First-principles data

We ran r²SCAN on a Zn atom (bonded to 4 O; 3.68 Å from the defect) at interstitial H (charge -1; as a hydroxyl; nearest metals Zn at 2.2 Å, Ga at 2.4 Å, Ga at 2.6 Å, In at 2.7 Å and Ga at 3.1 Å) in InGaZnO4 in the amorphous state (remark: not checked against measurements; a learned potential made the glass; the structure isn't a minimum in HSE06; metals trap two of the electrons, and in HSE06 such forms are almost never as stable as charge +1; includes a lasting rearrangement of the glass; without the cell's charged background, about 0.2 eV higher per unit of positive charge; with the core hole its sign may differ) and found that its initial-state Zn 1s core-level binding energy shift relative to the Zn average in the defect-free film is 0.00 eV and its initial-state contribution to the Zn 1s binding energy shift, referenced to the same atom with no defect present is -0.74 eV.
We ran CCSD(T)//ωB97X-D3(BJ) on the gas-phase dissociative ionization e⁻ + SnH(OMe)2 → SnH(OMe) + OCH3⁺ (rearranged) + 2 e⁻ (remark: not checked against measurements) and found that its thermodynamic energy threshold E_thr at 0 K is 8.94 eV.
We ran LAK on r²SCAN geometries on an O atom (bonded to 2 In and 2 Zn; 2.62 Å from the defect) at an O vacancy holding one H (charge -1; as H on metal; the missing O was bonded to 2 Ga and 1 Zn; nearest metals Ga at 1.6 Å, Zn at 2.0 Å, In at 3.0 Å, Zn at 3.2 Å and Zn at 3.4 Å) in amorphous mixed oxide of indium, gallium and zinc in the atomic proportions 1:1:2 (remark: such values missed their lab check; a learned potential made the glass; it may ionize in a larger cell; metals trap two of the electrons, and in HSE06 such forms are almost never as stable as charge +1; includes a lasting rearrangement of the glass) and found that its ¹⁷O quadrupolar coupling constant C_Q is -2.51 MHz.
We ran ωB97X-D3(BJ) on gaseous WCp(CO)2(NO) (name: dicarbonyl(cyclopentadienyl)(nitrosyl)tungsten) and found that its shortest central atom–ligand distance d(W–C) is 1.995 Å, its largest W–C separation between centre and ligand is 2.369 Å, its W-N internuclear distance is 1.807 Å, its C–W–C interatomic angle is 89 °, its C–W–Cg angle (Cg = Cp ring centroid) is 122 ° and its θ(C–W–N) is 91 °.
When the Si–Sc complex (Si_Hf–Sc_Hf) in monoclinic hafnium(IV) oxide [P21/c, monoclinic] (charge -1, C1 symmetry, local vibrational mode: the highest of 2, mainly a stretch of O-Si) is calculated with HSE06 at r²SCAN's lattice (remark: its lab check passed, but had no case like this), the ν_harm is 966 cm-1.
We ran transition-state theory on RPBE//r²SCAN+rVV10 on the etch step *NbCl + *Cl → NbCl2(g) (the Nb is an adatom, and takes Cl from the terrace) on Nb(110) with 0.8×10¹⁴ cm⁻² Cl adsorbed on the terrace (surface unit cell of 1.23 nm²) (remark: not checked against measurements; its electronic state is in doubt; the products lie above the transition state) and found that its base-10 logarithm of the rate constant over the barrier, in s⁻¹, at 25 °C is 6.4, its base-10 logarithm of the rate constant over the barrier, in s⁻¹, at 250 °C is 9.1 and its base-10 logarithm of the rate constant over the barrier, in s⁻¹, at 600 °C is 10.6.
We ran BEEF-vdW on rev-vdW-DF2 geometries on an ordered monolayer of the amine C12H27N (R-NH2 → RNH2*, R = dodecyl) on adsorbate-free TiN(100) (3.74 × 10¹⁴ molecules/cm², 1 per cell) (remark: this kind of calculation missed its lab check; such changes were mostly too negative) and found that its coating-induced work function change is -1.20 eV.
We ran B2GP-PLYP-D3(BJ)//ωB97X-D3(BJ) on gaseous Rh(C4H6) (name: (butadiene)rhodium) (remark: not checked against measurements) and found that its IP_vert is 6.36 eV and its adiabatic IE is 6.02 eV.
We ran B2GP-PLYP-D3(BJ)//ωB97X-D3(BJ) on the gas-phase dissociative ionization e⁻ + Ta(NtBu)(OH)3 → Ta(OH)3 + NtBu⁺ (rearranged) + 2 e⁻ (remark: not checked against measurements) and found that its thermodynamic energy threshold E_thr at 0 K is 12.13 eV.
When CH2CHCHC* → CHCHCHC* + H* on Ir(211) is calculated with harmonic transition-state theory on r²SCAN+rVV10//rev-vdW-DF2 (remark: the same calculation in rev-vdW-DF2 missed its lab check on barriers), the log10 k_fwd (s⁻¹) at 200 °C is 9.6, the log10 k_fwd (s⁻¹) at 300 °C is 10.1, the log10 k_fwd (s⁻¹) at 400 °C is 10.5 and the log10(k_rev/s⁻¹) at 300 °C, per site at unit coverages is 5.8.
We ran transition-state theory on rev-vdW-DF2//r²SCAN+rVV10 on the reaction O-H* + SiMe3(NMe2) → O-SiMe3* + HNMe2 (SiMe3(NMe2) = (dimethylamino)trimethylsilane) on amorphous Si2N2O surface terminated with 1.7 NH2, 3.4 OH and 3.4 NH groups per nm² (1.18 nm² slab cell, gas phase at 10 Pa) (remark: this method missed its lab check on sticking probabilities; its edge-sharing tetrahedra may be unusually reactive; one patch of a glass that a learned potential made; the slab has a lower form) and found that its Arrhenius E_a of the reaction from the adsorbed state at 250 °C is 0.51 eV, its lg(k/s⁻¹) for the reaction starting from the adsorbed state, 250 °C is 6.5, its log10 k_r (reverse reaction, k_r in s⁻¹) at 250 °C is 0.7 and its log10 of the reaction probability at 250 °C is -5.6.
When gaseous Cu(CO) (name: carbonylcopper) is calculated with binary-encounter-Bethe (BEB) theory on Hartree-Fock orbitals with an ωB97M-V threshold (remark: not checked against measurements; Hartree-Fock's electronic state may differ from DFT's), the total electron-impact ionization cross section Q_ion(8 eV) is 0.367 Å², the total electron-impact ionization cross section Q_ion(10 eV) is 0.883 Å², the total electron-impact ionization cross section Q_ion(12 eV) is 1.28 Å², the total electron-impact ionization cross section Q_ion(15 eV) is 1.81 Å², the total electron-impact ionization cross section Q_ion(20 eV) is 2.69 Å² and the total electron-impact ionization cross section Q_ion(30 eV) is 4.18 Å².
When the reaction [C11H19O2]* + MoCl5 → Cl* + [C11H19O2]MoCl4 at a full inhibitor layer of 2,2,6,6-tetramethyl-3,5-heptanedione (enol) (bound by Hthd + NH2* → C11H19O2* + NH3; 1.7 per nm²) on a-Si3N4 slab terminated by NH2 (4.3 nm⁻²) and NH (4.3 nm⁻²) (1.16 nm² surface unit cell) is calculated with rev-vdW-DF2//r²SCAN+rVV10 (remark: not checked against measurements; a structure isn't fully relaxed; from a constrained structure, not a true saddle; its edge-sharing tetrahedra may be unusually reactive; its electronic state is in doubt; one patch of a glass that a learned potential made; the slab has a lower form), the activation barrier from the adsorbed state is 5.22 eV.
We ran B2GP-PLYP-D3(BJ)//ωB97X-D3(BJ) on the gas-phase dissociative electron attachment e⁻ + CoH2F → CoH2⁻ + F (remark: not checked against measurements; a ground state's spin is unsure; a species has a lower, rearranged form) and found that its thermodynamic energy threshold E_thr at 0 K is 1.78 eV.
We ran B2GP-PLYP-D3(BJ)//ωB97X-D3(BJ) on the gas-phase ion-pair formation e⁻ + cyclopentanone → C5H7O⁺ (SMILES O=C1[CH]CCC1) (rearranged) + H⁻ + e⁻ (remark: not checked against measurements) and found that its thermodynamic energy threshold E_thr at 0 K is 10.69 eV.
We ran r²SCAN+rVV10//rev-vdW-DF2 on the (2 0 1) surface plane of nickel monosilicide (NiSi) [Pnma, orthorhombic] (outer planes as cut: Si/Ni/Ni/Si at depths of 0.0/0.1/0.9/1.0 Å, axes: 5.2 × 3.4 × 5.6 Å) (remark: not checked against measurements) and found that its surface energy is 2.6 J/m².
We ran r²SCAN on interstitial Li at the extrinsic stacking fault on (111) in SiC [F-43m] (charge +1) and found that its net Bader charge on Li at the most stable site in or next to the fault is 0.81 e, its d_NN for Li on the lowest-energy site in or beside the fault is 1.889 Å, its Bader charge on Li in the bulk-like region far from the fault is 0.81 e and its nearest-neighbor distance of Li far from the fault is 1.89 Å.
When the reaction Al* + F* + Zn(C2H5)2(g) → Al(C2H5)* + ZnF(C2H5)(g) at a top Al atom (originally bonded to 3 O and 3 F) on fluorinated α-Al2O3(0001), with 15.3 F per nm² (1.37 nm² cell) is calculated with RPBE//r²SCAN+rVV10 (remark: not checked against measurements), the ligand uptake energy (negative = exothermic) is 2.17 eV.
When a surface O atom (bonded to 2 Ga, and to Si of the adsorbate; 0.2 Å above the adsorbate-free surface's top heavy atom) beside the adsorbed product of the step SiMe3(NMe2) → SiMe3* + NMe2* on bare β-Ga2O3(010) (coverage 0.73 per nm²) is calculated with r²SCAN on r²SCAN+rVV10 geometries (remark: the surface is metastable, as it has a lower form; the product may have lower forms), the Bader effective charge of oxygen in the ground state is -1.46 e and the Bader charge of O with the core hole (hole charge included) is -0.88 e.
We ran B2GP-PLYP-D3(BJ)//ωB97X-D3(BJ) on the gas-phase dissociative ionization e⁻ + APTES → CH3CH2OSi(O)(OCH2CH3)CH2CH2CH2NH2 + C2H5⁺ + 2 e⁻ (parent molecule: (3-aminopropyl)triethoxysilane) (remark: not checked against measurements) and found that its thermodynamic energy threshold E_thr at 0 K is 11.94 eV.
We ran r²SCAN+rVV10//rev-vdW-DF2 on CH3NC(CH3)NCH2 adsorbed on Al/Co-terminated CoAl(110) (remark: the same calculation in rev-vdW-DF2 missed its lab check; the slab's lower magnetic state isn't used) and found that its ΔE_ads (negative for stable adsorption) is -3.37 eV and its formation energy referenced to gas-phase CH4, NH3 and H2 is 3.55 eV.
When an isolated pair of neutral Li and Ar atoms (lowest electronic state found, the interaction energy over the bare nuclei's repulsion) is calculated with scalar-relativistic r²SCAN (remark: not checked against measurements), the screening function χ at an internuclear separation of 1.2 Å is 0.0186, the screening function χ at an internuclear separation of 1.3 Å is 0.0135, the screening function χ at an internuclear separation of 1.4 Å is 0.00972, the screening function χ at an internuclear separation of 1.5 Å is 0.00694, the screening function χ at an internuclear separation of 1.6 Å is 0.00494 and the screening function χ at an internuclear separation of 1.8 Å is 0.00253.
When the band of the bend of CH bonded to two C and Hf (mixed with the C-C stretch of CH bonded to two C and Hf; O-C stretch of CH3 bonded to O; the 2nd highest in wavenumber of 5 such; 6 modes per cell) at the reacting site after the step O-H* + Hf(MeCp)2Me(OMe) → O-Hf(MeCp)2(OMe)* + CH4 on α-cristobalite SiO2(101) surface with 4.9 single silanol groups per nm² (1.6 nm² supercell) is calculated with rev-vdW-DF2 (remark: such values missed their lab check in r2SCAN+rVV10; the product may have lower forms), the intensity-weighted mean harmonic frequency is 1036 cm-1.
When the reaction [C4H10O3P]H* + Hf(NEtMe)4 → [C4H10O3P]Hf(NEtMe)3* + HNEtMe (Hf(NEtMe)4 = tetrakis(ethylmethylamido)hafnium) at a full inhibitor layer of butylphosphonic acid (bound by BuPO3H2 → PC4H10O3* + ½ H2; 5.7 per nm²) on clean (0001) facet of Ru (1.57 nm² slab cell, gas phase at 10 Pa) is calculated with transition-state theory on optB88-vdW//r²SCAN+rVV10 (remark: not checked against measurements; a lower path may exist; from a constrained structure, not a true saddle; the reference layer relaxed to a lower form; with estimated vibrations), the Arrhenius E_a of the reaction from the adsorbed state at 250 °C is 7.11 eV, the lg(k/s⁻¹) for the reaction starting from the adsorbed state, 250 °C is -58.8 and the log10 of the reaction probability at 250 °C is -70.3.
We ran r²SCAN on B1 tantalum(IV) carbide (remark: not checked against measurements; the phonons aren't converged) and found that its product of bulk resistivity and electron mean free path, ρ₀λ, for constant mean free path is 6.99 ×10⁻¹⁶ Ω m².
When the second transition state in the aqueous cleavage of the Si-O bond of SiH(OSiH3)2-OSiH3 (a cluster model of hydrogen silsesquioxane) by F⁻ (3 further explicit waters, etchant at 1 mol/L, associative path; at this point: Si-O breaks) is calculated with B3LYP-D4/C-PCM, the internuclear distance of the scissile Si–O bond to the leaving group is 2.550 Å and the imaginary frequency (absolute value) is 56 cm-1.
When LaPt [Cmcm, orthorhombic] is calculated with PBEsol + Boltzmann transport (remark: the same calculation in r2SCAN missed its lab check), the ρ_ph along the a axis at 295 K is 16.3 μΩ-cm, the b-axis phonon-limited resistivity at 295 K is 21.6 μΩ-cm, the electrical resistivity due to phonon scattering at 295 K, current along c is 11.7 μΩ-cm and the direction-averaged phonon-limited resistivity at 295 K is 15.5 μΩ-cm.
When O vacancy in amorphous Ga–Zn–O with a cation ratio Ga:Zn of 1:5 (site-averaged) is calculated with DD-PBE0 (remark: a learned potential made the glass; not checked against measurements), the lowest single-hop migration barrier of the vacancy in charge state +2 is 0.80 eV.
We ran ωB97M-V//r²SCAN+rVV10 on 3-hexyne adsorbed on Si(100)-(2×1), with one H on each dimer atom (coverage 0.85 per nm², reacted: 2 of its C on 1 Si, inserted into a surface bond, and in the surface 1 Si-Si bond opened) (remark: not checked against measurements; other products may be lower) and found that its adsorption energy of the reacted state relative to the gas-phase molecule (negative if exothermic) is -1.94 eV.
We ran r²SCAN+rVV10 on the reaction HfCp(NMe2)3 → C11H22HfN3* + H* (by C-H scission; HfCp(NMe2)3 = (cyclopentadienyl)tris(dimethylamido)hafnium) at a full inhibitor layer of 3-hexyne (bound by hexyne → C6H9* + ½ H2; 2.7 per nm²), less one molecule per cell, on bare Cu(111) (1.48 nm² cell) (remark: not checked against measurements; the inhibitors move aside, over an unknown barrier) and found that its ΔE_r for forming the adsorbed products from the non-interacting reactants is -0.35 eV.
When the etch step *Ga + *OH + HF(g) → *Ga-F + H2O(g) (HF turning OH into H2O) on GaN(0001), with OH on three in four of the top Ga atoms and H2O on the rest (1.05 nm² cell) is calculated with ωB97M-V//r²SCAN+rVV10 (remark: not checked against measurements; a higher saddle may lie on the way; the polar slab has an unscreened field; the saddle covers only a later part of the step; the surface is metastable, as it has a lower form), the barrier height measured from the initial state of the reaction path is 0.26 eV, the energy of the transition state relative to the isolated reactants is -0.53 eV and the overall activation energy with desorption included, taken as the largest climb from any state to a later one is 0.55 eV.
When gaseous VO(OH) (name: hydroxooxovanadium) is calculated with ωB97M-V//ωB97X-D3(BJ), the lowest-energy spin multiplicity is 3.